Crystal	Space group	Functional	Result	experiment
Co2NbSn	Fm-3m	DFT-r2SCAN	mass density 9.36 g/cm^3; energy above the lowest-energy combination of other phases 95 meV atom⁻¹; E_coh per atom 4.92 eV/atom; electronic DOS g(EF) 0.35 per eV per atom	density = 9.43 g/cm³ (AlCu2Mn type, X-ray density)
Ruddlesden-Popper Ba2ZrO4	I4/mmm	DFT-r2SCAN	mass density 6.02 g/cm^3; energy above the lowest-energy combination of other phases -9 meV atom⁻¹; E_coh per atom 6.40 eV/atom	-
Hf3Tc2Pd	P4/mmm	DFT-PBEsol	mass density 13.55 g/cm^3; energy above the lowest-energy combination of other phases -17 meV atom⁻¹; electronic DOS g(EF) 0.33 per eV per atom	-
Cd₂Ti₄N	Fd3̄m, No. 227	r2SCAN+rVV10	mass density 6.64 g/cm^3; energy above the lowest-energy combination of other phases 250 meV atom⁻¹; E_coh per atom 4.32 eV/atom; electronic DOS g(EF) 0.60 per eV per atom	-
RuFeTb₂Si₂	P4̄m2, No. 115	r2SCAN+rVV10	mass density 8.02 g/cm^3; energy above the lowest-energy combination of other phases 70 meV atom⁻¹; electronic DOS g(EF) 0.46 per eV per atom	-
AuCa₃N	Pnma, No. 62	DFT-r2SCAN	mass density 4.96 g/cm^3; energy above the lowest-energy combination of other phases 30 meV atom⁻¹; E_coh per atom 3.74 eV/atom; electronic DOS g(EF) 0.53 per eV per atom	-
Y₂S	R3̄m, No. 166	DFT-r2SCAN	mass density 4.46 g/cm^3; energy above the lowest-energy combination of other phases 39 meV atom⁻¹; E_coh per atom 5.21 eV/atom; electronic DOS g(EF) 0.56 per eV per atom	-
TiZn4	R-3m	DFT-r2SCAN	mass density 7.00 g/cm^3; E_coh per atom 2.18 eV/atom; electronic DOS g(EF) 0.463 per eV per atom	-
CoSb₂O₄	P4₂/mbc, No. 135	r2SCAN+U	mass density 5.60 g/cm^3; energy above the lowest-energy combination of other phases -26 meV atom⁻¹	-
SnSi53	F-43m	DFT-HSE06	mass density 2.43 g/cm^3; energy above the lowest-energy combination of other phases 13 meV atom⁻¹	-
ZrY₂O₅	Cmcm, No. 63	DFT-r2SCAN	mass density 4.63 g/cm^3; energy above the lowest-energy combination of other phases 49 meV atom⁻¹; E_coh per atom 7.32 eV/atom	-
BaSi₆N₈	Imm2, No. 44	DFT-r2SCAN	mass density 3.86 g/cm^3; energy above the lowest-energy combination of other phases -12 meV atom⁻¹; E_coh per atom 5.88 eV/atom	-
hexavanadium tridecaoxide	C2/m, No. 12	r2SCAN+U+rVV10	mass density 3.95 g/cm^3; energy above the lowest-energy combination of other phases 6 meV atom⁻¹; electronic DOS g(EF) 0.09 per eV per atom	density = 3.92 g/cm³
PtSrSb	P6̄m2, No. 187	DFT-r2SCAN	mass density 8.29 g/cm^3; energy above the lowest-energy combination of other phases 6 meV atom⁻¹; E_coh per atom 4.42 eV/atom; electronic DOS g(EF) 0.46 per eV per atom	-
Au₅Ag₃	Cmmm, No. 65	r2SCAN+rVV10	mass density 15.90 g/cm^3; energy above the lowest-energy combination of other phases 3 meV atom⁻¹; E_coh per atom 3.64 eV/atom; electronic DOS g(EF) 0.25 per eV per atom	-
GaCaN	P4/nmm, No. 129	DFT-PBEsol	mass density 4.41 g/cm^3; energy above the lowest-energy combination of other phases -21 meV atom⁻¹; electronic DOS g(EF) 0.15 per eV per atom	GaCaN (phase not stated): density = 4.268 g/cm³ (tetragonal, X-ray density)
Sc₂Pa	R3̄m, No. 166	DFT-r2SCAN	mass density 7.28 g/cm^3; energy above the lowest-energy combination of other phases 46 meV atom⁻¹; E_coh per atom 4.76 eV/atom; electronic DOS g(EF) 1.58 per eV per atom	-
Zr3Te	I-4	DFT-r2SCAN	mass density 7.25 g/cm^3; energy above the lowest-energy combination of other phases -20 meV atom⁻¹; E_coh per atom 5.41 eV/atom; electronic DOS g(EF) 0.70 per eV per atom	-
Al₂FeZr₆	P6̄2m, No. 189	r2SCAN+rVV10	mass density 6.03 g/cm^3; energy above the lowest-energy combination of other phases 43 meV atom⁻¹; E_coh per atom 5.63 eV/atom; electronic DOS g(EF) 0.98 per eV per atom	-
AgNd₃SiS₇	P6₃, No. 173	DFT-HSE06	mass density 4.98 g/cm^3; energy above the lowest-energy combination of other phases -22 meV atom⁻¹	-
Zn₃Se₂S	Cc, No. 9	r2SCAN+rVV10	mass density 5.00 g/cm^3; energy above the lowest-energy combination of other phases 5 meV atom⁻¹; E_coh per atom 3.13 eV/atom	-
Cs₂GeTe₃O₁₂	R3̄m, No. 166	DFT-r2SCAN	mass density 5.95 g/cm^3; energy above the lowest-energy combination of other phases -68 meV atom⁻¹; E_coh per atom 3.99 eV/atom	-
MoHf₅Ba₂₄O₃₆	P3̄, No. 147	DFT-r2SCAN	mass density 6.72 g/cm^3; energy above the lowest-energy combination of other phases 56 meV atom⁻¹; E_coh per atom 5.91 eV/atom	-
Al₄ZnNi₂La	Immm, No. 71	revTPSS	mass density 5.38 g/cm^3; electronic DOS g(EF) 0.39 per eV per atom	-